According to r²SCAN, B substituting for C (next to 6 Hf) in Hf2ZrC2N (P3m1) (25% B) has a DOS within ~0.4 eV of EF of 0.220 states/eV per atom.
According to HSE06, neutral O at an interstitial site (O(i)) in PbCd3S4 (Pm, monoclinic) (32-atom supercell, referenced to the pure elements) (remark: doubtful: it includes the strain energy of another functional's geometry) has an E_f of 0.79 eV.
At the r²SCAN level, Ir replacing Cu (IrCu) in stannite copper zinc germanium selenide (I-42m, tetragonal) (1/8 substitution) (remark: doubtful: the moment doesn't fit the electron count, so bands are partly filled on this k-mesh) shows a net spin magnetisation per cell of 1.036 Bohr magnetons and a largest single-site spin moment (m_max) of 0.579 Bohr magnetons.
According to SevenNet-l3i5 (machine-learned potential), a neutral Se vacancy defect (VSe) in InSeS (P2_1/c, monoclinic) (24-atom supercell, referenced to the pure elements) has an E_f of 0.44 eV.
According to GGA-PBEsol, a (110) film of Nb2IrPd (≈8-Å-thick layer) has a DOS within ~0.2 eV of EF of 0.912 states/eV per atom.
At the r²SCAN level, TiRhAs(10-10) (P-62m, hexagonal) (16.7 Å thin film) shows an average nearest-neighbor distance ⟨dNN⟩ of 2.500 Å, a slab thickness between the outermost nuclei of 15.39 Å and a shortest nearest-neighbor distance of 2.401 Å.
According to HSE06@PBE, the (010) surface of SrSO3 (P21/m) (7.9 Å film) has an E_vac − E_VBM of 6.61 eV.
According to r²SCANh, In2SnTe (I-42d) (remark: doubtful) has a calculated widest gap in the density of states around EF of 0.394 eV and a calculated highest occupied to lowest unoccupied eigenvalue gap of 0.394 eV.
At the HSE06 level, Ga2AlB5N8 (Pm, monoclinic) shows a calculated widest gap in the density of states around EF of 5.195 eV and a calculated highest occupied to lowest unoccupied eigenvalue gap of 5.195 eV.
According to GGA-PBEsol, TaNbNi2Al4(010) (Cm, monoclinic) (9.4 Å thin film) has a surface energy of 2.01 J/m^2.
At the HSE06 level, the (010) surface of MgMnBi2S4Cl2 (C2/m) (7.7 Å film) (remark: not the ground state) shows a calculated band gap of 2.67 eV.
At the HSE06 level, NiAu (P4/nmm, tetragonal) (remark: doubtful: it includes the strain energy of another functional's geometry) shows a formation energy of -0.01 eV per atom.